Computed values

Al5P4As [I-4] by HSE06@PBE → theoretical smallest direct gap 2.667 eV
Sc₃BN₄ [Pm], under 6 GPa by optB86b-vdW → hole mass (harmonic mean over directions) 0.998 m_e
ordered Sn₀.₅Ge₀.₅ [Pmma], shear strain of +2.25% between the [100] and [010] directions by PBE+D3(BJ) (remark: without LO-TO splitting) → highest zone-center phonon 225 cm⁻¹
ZnSnO2 [P4mm] by rev-vdW-DF2 (remark: doubtful) → hole mass (harmonic mean over directions) 0.982 m_e
GeSb2O6 [P-31m] by MACE-MPA-0 (machine-learned potential) → lowest optical phonon at the zone centre (negative if imaginary) -49.82 cm⁻¹
Sr₂Fe₂OS₂F₂ [I4/mmm], FM ordering by DFT-PBE (remark: doubtful) → spin polarisation near the Fermi level -69.88 %
BiTaSe₄ [Cmmm] by DFT-PBEsol → formation energy -0.3 eV per atom
NbN [I41md], -1.5% biaxial strain in the (001) plane by PET-OMAD-S (machine-learned potential) → energy relative to the unstrained cell 10.28 meV/atom, mean in-plane stress, positive in tension -10.90 GPa
GaAl₅As₆ [Pmm2] by PBE+D3 → theoretical band gap 1.5 eV
Ti2InC [P63/mmc], at 12 GPa by DFT-PBEsol → lattice constant a 3.037 Å, lattice constant c 13.65 Å, density 6.776 g/cm³, mean distance to the nearest neighbour 2.279 Å, shortest distance from Ti to its first shell of neighbours 2.071 Å, longest distance from Ti to its first shell of neighbours 2.071 Å; vs experimental value: Ti2InC (MAX phase, P63/mmc) at ambient pressure: a = 3.13, c = 14.06 Å; Ti2InC (P63/mmc) at ambient pressure: density = 6.19 g/cm³ (X-ray diffraction)
diamond (carbon), -0.5% (001) biaxial strain by DFT-PBE (remark: without LO-TO splitting) → highest zone-center phonon 1304 cm⁻¹; vs experimental value: unstrained C (diamond, Fd-3m): highest zone-centre phonon = 1332 cm⁻¹ (single crystal, T2g, Raman)
PtCo₆CuAl₈ [Pmmm] by SevenNet-l3i5 (machine-learned potential) → lowest optical phonon at the zone centre (negative if imaginary) 59.17 cm⁻¹
half-Heusler lithium zinc nitride by DFT-PBE → lowest optical phonon at the zone centre (negative if imaginary) 321.4 cm⁻¹
ZrTiMo₄N₆ [P-3m1] by PW91 → volume 10 Å³ per atom
Ti₂CrN₃ [P-3m1], shear strain of +2.25% between the [1-100] and [0001] directions by DFT-PBEsol → density of states within about 0.2 eV of the Fermi level 0.481 states/eV per atom, spin polarisation near the Fermi level 13.63 %, largest spin moment on one atom 2.038 μB, energy relative to the unstrained cell 3.026 meV/atom, shear stress 4.685 GPa
Zr₂PtNiSn₂ [R3m], [1-100] axis strained uniaxially by -3% by DFT (r2SCAN) (remark: doubtful) → electron effective mass 0.98 electron masses